First-principles data

## Ti₃Zn (space group Pmmn)
r²SCAN results
average net Bader charge per Ti atom: 0.49 e
average net Bader charge per Zn atom: -1.46 e

## Cs₄LaCe₃S₈ (space group R3̄m)
r²SCAN+rVV10 results
average net Bader charge per Cs atom: 0.79 e
average net Bader charge per La atom: 1.92 e
average net Bader charge per Ce atom: 1.89 e
average net Bader charge per S atom: -1.34 e

## BaCaPd₂ (space group Amm2)
r²SCAN results
average net Bader charge per Ba atom: 1.11 e
average net Bader charge per Ca atom: 1.35 e
average net Bader charge per Pd atom: -1.23 e

## Sr₂Cu₃AuGe₄ (space group P4̄m2)
r²SCAN results
average net Bader charge per Sr atom: 1.39 e
average net Bader charge per Cu atom: -0.22 e
average net Bader charge per Au atom: -0.83 e
average net Bader charge per Ge atom: -0.32 e

## YSbS (space group I4/mmm)
r²SCAN results
average net Bader charge per Y atom: 1.94 e
average net Bader charge per Sb atom: -0.52 e
average net Bader charge per S atom: -1.42 e

## ZrRhAu (space group I4mm)
r²SCAN results
average net Bader charge per Zr atom: 1.75 e
average net Bader charge per Rh atom: -0.84 e
average net Bader charge per Au atom: -0.91 e

## CsCeIn₂Br₆ (space group R3)
r²SCAN+U results
average net Bader charge per Cs atom: 0.87 e
average net Bader charge per Ce atom: 1.99 e
average net Bader charge per In atom: 0.75 e
average net Bader charge per Br atom: -0.73 e

## AuCrTe₂ (space group R3̄m)
r²SCAN+rVV10 results
average net Bader charge per Au atom: -0.14 e
average net Bader charge per Cr atom: 1.02 e
average net Bader charge per Te atom: -0.44 e

## RbNaMoS₄ (space group P2₁/m)
r²SCAN+rVV10 results
average net Bader charge per Rb atom: 0.84 e
average net Bader charge per Na atom: 0.88 e
average net Bader charge per Mo atom: 1.61 e
average net Bader charge per S atom: -0.83 e

## CsZn₄(BO₃)(PO₄)₂ (space group P2₁/m)
r²SCAN results
average net Bader charge per Cs atom: 0.91 e
average net Bader charge per Zn atom: 1.39 e
average net Bader charge per B atom: 2.42 e
average net Bader charge per P atom: 3.88 e
average net Bader charge per O atom: -1.51 e

## rock-salt NbC (space group Fm3̄m)
r²SCAN results
average net Bader charge per Nb atom: 1.85 e
average net Bader charge per C atom: -1.85 e

## Zr₂IrGa₈ (space group P4/mmm)
r²SCAN results
average net Bader charge per Zr atom: 1.34 e
average net Bader charge per Ir atom: -1.46 e
average net Bader charge per Ga atom: -0.15 e